DFT results

Ru(acac)(CO)₂* → Ru(CO)₂* + acac* on Ru(101̄1), acac: acetylacetonate
functional: rev-vdW-DF2
remark: this method missed its lab check
activation barrier from the adsorbed reactant: 1.24 eV